First-principles data

Q: What does r²SCAN give for LaZrIn2 (P4/mmm)?
A: The principal EFG component V_zz at the La site is -11.6 ×10²¹ V/m², the asymmetry parameter η of the La EFG tensor is 0.00, the La NQCC (absolute value) is 57.9 MHz, the highest La NQR frequency is 12.4 MHz, the principal EFG component V_zz at the Zr site is 4.72 ×10²¹ V/m² and the asymmetry parameter η of the Zr EFG tensor is 0.00.

Q: What does r²SCAN give for La2MnGe3 (Fmmm)?
A: The principal EFG component V_zz at the Mn site is 4.98 ×10²¹ V/m², the asymmetry parameter η of the Mn EFG tensor is 0.07, the Mn NQCC (absolute value) is 39.7 MHz and the highest Mn NQR frequency is 11.9 MHz.